Formula, Case, Method, Mean Bader charge of the Cl bonded to it (before the kick) [e], Mean Bader charge of the Hf bonded to it (before the kick) [e], Mean Bader charge of the O bonded to it (before the kick) [e]
"hydroxylated monoclinic HfO2(-111), with 2.3 terminal OH and 2.3 bridging OH per nm², then modified (OH replaced by Cl: 3.1 per nm²)", "recoil ejection of HfCl from the surface, kick along the outward normal to the group HfCl as a whole with ligands that it shared with its neighbours, which has 6 Hf-O, 1 Hf-Cl and 1 Cl-Hf bonds to the surface and whose Hf lies 2.51 Å below the highest atom, 1.31 nm² cell at 0 K", r2SCAN meta-GGA, -0.71, 2.61, -1.31